At the PET-OMat-S (machine-learned potential) level, AuCu5 (space group Pmmn, no. 59) (+1.5% uniaxial strain parallel to [001]) shows a mean atomic volume of 13 Å3/atom. Measurements on CaO2 (C11, I4/mmm) at ambient pressure find a = 3.54, c = 5.91 Å. Measurements on CaO2 (I4/mmm) at ambient pressure find a density of 3.23 g/cm³. According to DFT-HSE06, CaO2 (calcium peroxide) (space group I4/mmm, no. 139) (pressure: 12 GPa) has an a-axis length of 3.209 angstrom, a length of lattice vector c of 6.332 angstrom, a density of 3.672 g/cc, an average nearest-neighbor distance of 1.769 angstrom, a shortest Ca–neighbor distance in the first coordination shell of 2.384 angstrom and a maximum distance from Ca to its first-shell neighbors of 2.435 angstrom. According to DFT-HSE06, W2NiPt (space group Pmm2, no. 25) (pressure: 2 GPa) has a density of states N(E) averaged over approximately EF ± 0.2 eV of 0.466 states/eV per atom and an average band velocity magnitude at EF of 5.200 10⁵ m/s. According to DFT-r2SCAN, MgZnO2 (space group Cm, no. 8) (-0.8% equibiaxial strain in (001)) has a strain energy per atom of 0.934 meV per atom and a mean in-plane stress σ∥ (positive = tensile) of -1.517 GPa.